Sc<sub>2</sub>ZnAl in Fm-3m
functional: r2SCAN+rVV10
net spin moment: 0.0 μB/atom

ordered In<sub>0.5</sub>Ga<sub>0.5</sub>Se in R3m
functional: HSE06+D3
net spin moment: 0.0 μB/atom

KBa3Ti2Ta2O12 in P-4m2
functional: DFT-r2SCAN
net spin moment: 0.0 μB/atom

ordered PtTe<sub>0.5</sub>Se<sub>0.5</sub> in P4<sub>2</sub>2<sub>1</sub>2
functional: DFT-HSE06
net spin moment: 0.0 μB/atom

Cu<sub>3</sub>ScGa<sub>2</sub>O<sub>6</sub> in P-3m1
functional: r2SCAN+U
net spin moment: 0.0 μB/atom

K<sub>2</sub>SrCr<sub>2</sub>O<sub>8</sub> in R-3m
functional: r2SCAN+rVV10
net spin moment: 0.0 μB/atom

ordered Nb<sub>3</sub>Ga<sub>0.5</sub>Al<sub>0.5</sub> in Pm-3
functional: DFT-r2SCAN
net spin moment: 0.0 μB/atom

HgCd2ZnSe4 in I-4
functional: r2SCAN+rVV10
net spin moment: 0.0 μB/atom

Y<sub>4</sub>Cr<sub>2</sub>NbSbO<sub>14</sub> in C2/m
functional: r2SCAN+U
remark: the magnetic order is undecided
net spin moment: 0.3 μB/atom

GeO<sub>2</sub> in P321
functional: DFT-HSE06
net spin moment: 0.0 μB/atom

NiPd<sub>2</sub>O<sub>3</sub> in Cccm
functional: r2SCAN+U
net spin moment: 0.0 μB/atom

2H delafossite CuCoO<sub>2</sub>
functional: r2SCAN+U
net spin moment: 0.0 μB/atom